Simulation summary

[HSE06] rhombohedral ordered Sn₁.₅Ge₁.₅Pb in R3m: calculated band gap Eg = 0.0 eV
[r2SCAN] cubic RbPbIrH₆ in F4̄3m: cell volume per atom = 14 Å³/atom
[HSE06] cubic In₄Ni₄Bi₃Sb in P4̄3m: incompressibility = 84 GPa
[r2SCAN] tetragonal barium digermanide (BaGe₂) in I4₁/amd, constrained to the BaSi₂ lattice: density of states N(E) averaged over approximately EF ± 0.2 eV = 0.320 states/eV per atom, bulk resistivity × MFP, directional mean = 29.77 10⁻¹⁶ Ω m², product of resistivity and electron mean free path in the ab plane = 25.62 10⁻¹⁶ Ω m²